We ran r2SCAN+rVV10, without spin-orbit coupling, over all directions on GaAlSi2As2 [P6_3mc] and found that its mean electron mass is 0.36 m_e.
When InGaF6 [R-3] is calculated with HSE06 with spin-orbit coupling where it matters, over all directions, the mean electron mass is 0.51 m_e.
We ran r2SCAN, without spin-orbit coupling, over all directions on Bi2WO6 [Pbcn] and found that its mean electron mass is 2.61 m_e.
We ran HSE06 with spin-orbit coupling where it matters, over all directions on NaYZn2Te4 [P-3m1] and found that its mean electron mass is 0.43 m_e.